Calculated properties

Within GGA-PBE, CaMg₂PBi (P3m1) is found to have a formation energy of -0.71 eV per atom.

Within WC, Bi₇AsS₄ (P3m1) (remark: doubtful: it includes the strain energy of another functional's geometry) is found to have a formation energy of -0.18 eV per atom.